Calculated properties

Si0.5Ge0.5(100)-(2×1) with one H per dimer atom, etch step H2O2(g) → H2O (near the surface, with no covalent bond to it) + O (on the site's own Ge and its neighbour Si), with the surface's Ge-Si (the named bond) parted (the first reaction of H2O2 near the Ge-Si dimer bond of (*Si)2(*SiH)GeH), near the site: one Si atom starts bonded to H at 1.49, Ge at 2.38, Ge at 2.39, Ge at 2.44 Å, 1.22 nm² cell by r2SCAN+rVV10 (remark: one random arrangement of the alloy) => O–O distance at the saddle point, bond broken by the reaction 1.71 angstrom, lower bound on the imaginary frequency of the transition state 373 cm-1